Computed values

| Formula | Symmetry | System | Functional | Remark | Isotropic ¹¹⁹Sn hyperfine coupling constant A<sub>iso</sub> [MHz] | Axial component b of the tin-119 hyperfine tensor (A∥ = A<sub>iso</sub> + 2b) [MHz] |
|---|---|---|---|---|---|---|
| rutile SnO2 | P42/mnm | Ga on Sn's site next to Ga on Sn's site, charge -1, spin 1/2, about Cs symmetry, nucleus: Sn with 6 O at 2.06 to 2.09 Å, 4.76 Å from the atom with the most spin, mean of 2 alike | HSE06 | the isotropic part lacks core polarization | 11.2 | -0.94 |
| monoclinic HfO2 | P21/c | Sn on Hf's site next to W on Hf's site, charge -1, spin 1/2, about C1 symmetry, nucleus: Sn with 6 O at 2.06 to 2.39 Å, part of the defect, 3.43 Å from the atom with the most spin | DD-PBE0 on HSE06 geometries | this charge is never the stable one; may be spin-contaminated; the isotropic part lacks core polarization | 22994 | 85.3 |
| C | Fd-3m | Be on C's site next to Sn on C's site, charge +1, spin 1/2, about Cs symmetry, nucleus: Sn with 6 C at 1.97 to 2.28 Å and 1 Be at 2.08 Å, part of the defect, 2.0 Å from the atom with the most spin | HSE06 | the isotropic part lacks core polarization | 810 | -80.6 |